Simulation summary

| Compound | System | Method | Remark | Result |
|---|---|---|---|---|
| OH-terminated amorphous HfO2 (6.7 OH nm⁻²) | reaction O-H* + GaMe3 → O-GaMe2* + CH4 (GaMe3 = trimethylgallium) at a full inhibitor layer of aniline (bound by aniline + OH* → C6H6N* + H2O; 4.2 per nm²), 1.19 nm² surface unit cell | ωB97M-V//r2SCAN+rVV10 | not checked against measurements; one patch of a glass that a learned potential made | TS energy relative to separated reactants 0.70 eV; activation energy Ea referenced to the adsorbed state 1.33 eV; change in transition-state energy due to the inhibitor (inhibited − uninhibited, most favorable site on each) 1.08 eV; reaction energy from the separated reactants to the adsorbed products -1.36 eV; overall reaction energy, separated reactants to separated products -1.20 eV |
| OH-terminated amorphous SiO2 (4.1 OH nm⁻²) | reaction [C4H12NSi]* + CoCp(CO)2 → [C4H12NSi]Co(C5H5)(CO)* + CO (CoCp(CO)2 = dicarbonyl(cyclopentadienyl)cobalt) at a full inhibitor layer of bis(dimethylamino)dimethylsilane (bound by SiMe2(NMe2)2 + H* → SiC4H12N* + C2H7N; 2.1 per nm²), 1.45 nm² surface unit cell | rev-vdW-DF2//r2SCAN+rVV10 | not checked against measurements; one patch of a glass that a learned potential made; the slab has a lower form | TS energy relative to separated reactants 1.59 eV; activation energy Ea referenced to the adsorbed state 2.19 eV; reaction energy from the separated reactants to the adsorbed products 1.48 eV; overall reaction energy, separated reactants to separated products 1.66 eV |
| bare copper(111) | reaction [C4H9S]* + Si(OH)(OtBu)3 → OH* + [C4H9S]Si(OtBu)3 (Si(OH)(OtBu)3 = tris(tert-butoxy)(hydroxy)silane) at a full inhibitor layer of butanethiol (bound by BuSH → C4H9S* + ½ H2; 6.1 per nm²), 1.48 nm² surface unit cell | rev-vdW-DF2//r2SCAN+rVV10 | not checked against measurements; a surface atom is drawn up, over an unknown barrier; an inhibitor lifts off the surface, over an unknown barrier; from a constrained structure, not a true saddle | TS energy relative to separated reactants 4.07 eV; activation energy Ea referenced to the adsorbed state 4.59 eV |
| bare TiN(100) | reaction MoOCl4 → MoOCl3* + Cl* at a full inhibitor layer of 3-hexyne (bound by hexyne → C6H9* + ½ H2; 2.8 per nm²), less one molecule per cell,, 1.78 nm² cell | rev-vdW-DF2//r2SCAN+rVV10 | not checked against measurements; its electronic state is in doubt | TS energy relative to separated reactants -3.80 eV; activation energy Ea referenced to the adsorbed state 0.56 eV; change in transition-state energy due to the inhibitor (inhibited − uninhibited, most favorable site on each) 0.67 eV; reaction energy from the separated reactants to the adsorbed products -3.98 eV |
| (0001) face of ruthenium with atomic oxygen adsorbed in one of every four hcp hollows (2×2 periodicity) | reaction MoCl5 → MoCl4* + Cl* at a full inhibitor layer of aniline (bound by aniline → C6H6N* + ½ H2; 4.0 per nm²), 1.76 nm² surface unit cell | r2SCAN+rVV10 | not checked against measurements; the top may be a constrained point on the way into the layer | TS energy relative to separated reactants -1.04 eV; change in transition-state energy due to the inhibitor (inhibited − uninhibited, most favorable site on each) 3.17 eV |
| bare W(110) | reaction Hf(NMe2)4 → C8H23HfN4* + H* (by C-H scission; Hf(NMe2)4 = tetrakis(dimethylamido)hafnium) at a full inhibitor layer of CF3C2H4SH (bound by CF3C2H4SH → C3H4SF3* + ½ H2; 6.1 per nm²), less one molecule per cell,, 1.48 nm² cell | optB88-vdW//r2SCAN+rVV10 | not checked against measurements; the reference layer relaxed to a lower form | TS energy relative to separated reactants 1.68 eV; activation energy Ea referenced to the adsorbed state 2.51 eV; change in transition-state energy due to the inhibitor (inhibited − uninhibited, most favorable site on each) 4.60 eV; reaction energy from the separated reactants to the adsorbed products 0.01 eV |
| bare molybdenum(110) | reaction MoO2Cl2 → MoO2Cl2* (between the inhibitors) at a full inhibitor layer of 1-octanethiol (bound by OctSH → C8H17S* + ½ H2; 5.9 per nm²), less one molecule per cell,, 1.54 nm² surface unit cell | optB88-vdW//r2SCAN+rVV10 | not checked against measurements; the reference layer relaxed to a lower form; the top may be a constrained point on the way into the layer | TS energy relative to separated reactants -0.36 eV; activation energy Ea referenced to the adsorbed state 0.41 eV |
| bare cobalt(0001) | reaction C4H7O* + H2O → butanal + OH* at a full inhibitor layer of butanal (bound by butanal → C4H7O* + ½ H2; 6.1 per nm²), 1.47 nm² surface unit cell | optB88-vdW//r2SCAN+rVV10 | r2SCAN+rVV10 missed its lab check on layers' densities and losses; a higher saddle may lie on the way | TS energy relative to separated reactants 1.34 eV; maximum barrier from a local minimum on the reaction path 0.79 eV |
| NH2/NH-terminated amorphous Si3N4 (4.3 NH2/nm², 4.3 NH/nm²) | reaction [C8H18O3P]* + Mo(CO)6 → [C8H18O3P]Mo(CO)5* + CO at a full inhibitor layer of octylphosphonic acid (bound by OctPO3H2 + NH2* → PC8H18O3* + NH3; 4.3 per nm²), less one molecule per cell,, 1.16 nm² surface unit cell | r2SCAN+rVV10 | not checked against measurements; its edge-sharing tetrahedra may be unusually reactive; one patch of a glass that a learned potential made; the reference layer relaxed to a lower form; the slab has a lower form | TS energy relative to separated reactants 1.40 eV; activation energy Ea referenced to the adsorbed state 1.89 eV; reaction energy from the separated reactants to the adsorbed products 0.63 eV; overall reaction energy, separated reactants to separated products 0.64 eV |